1. Mg2GeO4 (P4122): DFT-r2SCAN magnetic moment 0.00 μB/atom
2. Zr4InN2 (Cmcm): DFT-r2SCAN magnetic moment 0.00 μB/atom